Simulation summary

| crystal | space group | case | theory | result |
|---|---|---|---|---|
| Zr2Be17 | R-3m | (0001) surface | r2SCAN+rVV10 | surface energy per unit area 2.77 J/m^2 |
| monoclinic MoY₂O₆ | - | - | DFT-HSE06 | calculated direct gap Eg^dir 3.67 eV; calculated band gap including spin-orbit coupling 3.64 eV; crystal density 5.36 g/cm3; energy above the convex hull of competing phases -8 meV per atom |
| Pd₅Nd₂Ge₂ | P4/mmm | - | DFT-r2SCAN | K0 121 GPa |
| Au₆Ca₂Sb | P-3 | - | DFT-r2SCAN | net magnetic moment μ 0.00 μB per atom |
| Sr₄GeAs₄ | P-43n | - | r2SCAN+rVV10 | crystal density 4.59 g/cm3; energy above the convex hull of competing phases -30 meV per atom; cohesive energy Ec 3.87 eV per atom |
| SnZnMgO₄ | P4₁22 | neutral O vacancy | DFT-r2SCAN | M_tot(with vacancy) − M_tot(pristine) 0.00 Bohr magnetons |
| NiCaF₆ | R-3 | - | DFT-r2SCAN | G-modulus 19 GPa; modulus of elasticity 46 GPa |
| Hf3MoC4 | R-3m | temperature: 1600 | PET-MAD | maximum minus minimum axial CTE (300–1600 K, uMLIP MD) 0.2 ppm/K |
| V₂ZrO₇ | Pa-3 | - | r2SCAN+U | formation energy from the elements -2.79 eV per atom |
| Pt₃Zr₅(0001) slab | P6₃/mcm | - | DFT-r2SCAN | surface energy per unit area 1.66 J/m^2 |
| Sc₆BiS₄ | Cmcm | - | DFT-r2SCAN | crystal density 4.65 g/cm3; energy above the convex hull of competing phases 17 meV per atom; cohesive energy Ec 5.19 eV per atom; Fermi-level density of states 0.52 per eV per atom |
| Rh₇AlBa₈F₄₀ | P-1 | - | DFT-r2SCAN | net magnetic moment μ 0.00 μB per atom |
| CdHgS₂ | P-4m2 | - | r2SCAN+rVV10 | net magnetic moment μ 0.00 μB per atom |
| Mo₅W₇(041) slab | Cmmm | - | DFT-r2SCAN | workfunction 4.27 eV |
| CaFe2O4-type Ga₂CaO₄(101) slab | - | - | DFT-r2SCAN | surface energy per unit area 1.37 J/m^2 |
| Sr23BeHf4O32 | Cmmm | - | DFT-r2SCAN | net magnetic moment μ 0.00 μB per atom |